Sc(Me-amd)Cp adsorbed on Sc/Si-terminated ScSi(010) (axes c < a < b), Me-amd: N,N'-dimethylacetamidinate
functional: rev-vdW-DF2
max. C-C bond length (adsorbate): 1.50 Å

Si0.5Ge0.5(100)-(2×1), with one H on each dimer atom, surface Si atom (bonded to 2 Ge, and to N of the adsorbate; level with the adsorbate-free surface's top heavy atom) beside intact adsorbed NH, coverage 0.82 per nm²
functional: r²SCAN ΔSCF on r²SCAN+rVV10 geometries
remark: one random arrangement of the alloy; at best metastable, as a reacted form is lower; a bond of the surface opens
Si 2p3/2 BE (vs. E_vac of the adsorbate-free surface, one-point calibration to experiment): 104.34 eV
XPS chemical shift of Si 2p3/2 from the substrate component: 0.39 eV
ΔBE_initial(Si 2p3/2) vs. substrate peak: -0.13 eV
final-state contribution to the Si 2p3/2 core-level shift relative to the substrate peak: 0.52 eV

otherwise H-passivated AlN(0001) slab with the 2×2 N-adatom structure, reaction SiH3* + H* → SiH4(g) (recombinative desorption) at an adatom and the nearest rest atom (N-SiH3 and Al-H), 1.00 nm² cell
functional: ωB97M-V//r²SCAN+rVV10
remark: r2SCAN+rVV10 missed its lab check on barriers
reaction barrier: 3.00 eV
backward barrier from the adsorbed products: 0.07 eV
Ea,overall incl. desorption (largest energy increase from any state to a later one): 3.57 eV

bare hexagonal La2O3(0001), O atom (bonded to H and C, and to La of the surface) of intact adsorbed acetic acid, coverage 0.83 per nm²
functional: HSE06 ΔSCF on r²SCAN+rVV10 geometries
remark: its lab check passed, but had no case like this; the substrate's O line converged slowly; at best metastable, as a reacted form is lower; a little less sure, as it converged slowly
XPS chemical shift of O 1s from the substrate component: 3.90 eV

TiB2 (P6/mmm), cleavage fracture on (11-20) planes, AlB2-type structure, cut between atomic planes 1.51 Å apart, with Ti and B outermost on both sides
functional: RPBE on rescaled r²SCAN geometries
remark: not checked against measurements
relaxed work of separation W_sep in the 1×1 surface cell (both surfaces combined): 7.59 J m-2
rigid W_sep (both faces together, unrelaxed): 7.69 J m-2
maximum traction under rigid separation (estimated at the r2SCAN peak-traction opening): 63.6 GPa

β-Si3N4(0001) surface terminated with 6.0 OH and 6.0 NH per nm², band of the O-H stretch of hydrogen-bonded OH bonded to Si (one mode per cell) at the reacting site after the step O-H* + SiMe3(NMe2) → O-SiMe3* + HNMe2, 1.5 nm² cell
functional: r²SCAN+rVV10
remark: such values missed their lab check in r2SCAN+rVV10; the product may have lower forms; rough for a hydrogen-bonded group
anharmonic wavenumber estimated from a Morse potential: 3296 cm-1

zincblende GaSb (F-43m), (Te(Sb) + Ga(Sb)) complex, in its lowest form at each charge
functional: DD-r²SCAN
remark: not checked against measurements
minimum eigenvalue of the elastic dipole tensor P(q = -1), electron chemical potential at the VBM (positive for a defect that expands the host): -2.1 eV
intermediate principal value of the elastic dipole tensor (positive = expansive) for charge state -1, Fermi level at the VBM: -1.9 eV
maximum principal elastic dipole, charge -1, EF − E_VBM = 0 (positive for expansion): -1.4 eV

BH3* → BH2* + H* on Ir(111) precovered with 21.3 B/nm², 1.03 nm² cell
functional: rev-vdW-DF2
remark: this method missed its lab check on clean surfaces' barriers; the surface itself rearranges; the layer rearranges into a higher form than its reference, and a lower one may exist; the search may have missed a lower arrangement of the layer; the clean surface's value is doubtful
transition-state energy relative to that on the clean surface, both referenced to the gas phase: 0.74 eV

wurtzite GaN (P6_3mc), (V(N) + In(Ga)) complex, charge +2, spin 1/2, about Cs symmetry
functional: HSE06 hybrid DFT
total spin population on the Ga atoms: 0.36 electrons
total spin population on the In atoms: 0.25 electrons
total spin population on the N atoms: 0.39 electrons

amorphous HfO2 on amorphous InGa3Zn2O8, Ga atom (bonded to 4 O at 1.84 to 1.90 Å; 2.0 Å from the defect's centre; 1.8 Å into the amorphous InGa3Zn2O8 from the interface) at C on O's site with added H (charge +7; 2.9 Å into the amorphous InGa3Zn2O8 from the interface) in a stack
functional: HSE06 ΔSCF
remark: atoms' shifts narrowly missed their lab check; one small model of the interface; includes a wider rearrangement of the stack; an unsure alignment; atoms move off their sites
Ga 2p chemical shift from the average binding energy in the bulk-like region of the amorphous InGa3Zn2O8 in the absence of the defect: 1.44 eV

amorphous indium gallium zinc oxide with an atomic ratio of In:Ga:Zn = 2:3:1, Ga atom (bonded to 4 O at 1.82 to 1.91 Å), defect-free, quenched sample 5
functional: LAK on r²SCAN geometries
remark: such values missed their lab check; a learned potential made the glass; the sign means little, as η is near 1
⁷¹Ga C_Q: -21.1 MHz

rearranged form of amorphous HfO2 with F, then modified (O replaced by 2 F: 0.8 per nm²), recoil ejection of HfF from the surface, kick along the outward normal to the group HfF as a whole, which has 2 Hf-O and 5 Hf-F bonds to the surface and whose Hf lies 1.77 Å below the highest atom, 1.19 nm² cell at 0 K
functional: r2SCAN meta-GGA
remark: a learned potential made the glass
average Bader charge on the bonded O neighbours prior to recoil: -1.30 e